Calculated properties

compound & case & method & remark & In 1s binding energy shift without final-state effects, relative to the In average in the defect-free film [eV] & In 1s binding energy shift in the initial-state approximation, relative to the same atom without the defect [eV] \\
\hline
reduced-density amorphous InGaZnO4 (ρ = 5.24 g cm⁻³) & In atom (bonded to 5 O and 1 H; to 5 O without the defect; 1.90 Å from the defect) at interstitial H (charge -1; as H on metal; nearest metals Zn at 1.8 Å, In at 1.9 Å, Zn at 2.7 Å, Ga at 2.7 Å and In at 2.8 Å) & r2SCAN & not checked against measurements; a learned potential made the glass; usually not the lowest form at this charge; includes a lasting rearrangement of the glass; without the cell's charged background, about 0.2 eV higher per unit of positive charge; with the core hole its sign may differ & -0.34 & -0.18 \\